At the GGA-PBE level, HfTiSn2S8 (C2/m) shows an E_mix (ref. TiSnS4 and HfSnS4, both Imma) of 2.688 meV per atom.